{"compound": "GeO2 (germanium oxide)", "space_group": "C2/m", "system": "(001) facet, 12.8 Å thick layer", "method": "GGA-PBE", "average nearest-neighbor distance [angstrom]": 1.820, "distance between the top and bottom atomic planes of the slab [angstrom]": 11.38, "shortest nearest-neighbor distance [angstrom]": 1.728}
{"compound": "S2 Se4 Sn2 V1", "space_group": "C2/m", "system": "ultrathin sheet, 2L", "method": "PBE+D3(BJ)", "remark": "doubtful: the cells may differ in a second way, such as a distortion that only some of them made, so their differences needn't come from the stated change", "average nearest-neighbor distance [angstrom]": 2.536}
{"compound": "Mo1 Nb1 Si4(100)", "space_group": "Cmmm", "system": "4.6 Å thick layer", "method": "GGA-PBE", "average nearest-neighbor distance [angstrom]": 2.519, "distance between the top and bottom atomic planes of the slab [angstrom]": 2.653, "shortest nearest-neighbor distance [angstrom]": 2.478}
{"compound": "GaAlP2", "space_group": "Pmc21", "system": "(010) surface, 13.4 Å film", "method": "GGA-PBE", "average nearest-neighbor distance [angstrom]": 2.346, "distance between the top and bottom atomic planes of the slab [angstrom]": 11.60, "shortest nearest-neighbor distance [angstrom]": 2.261}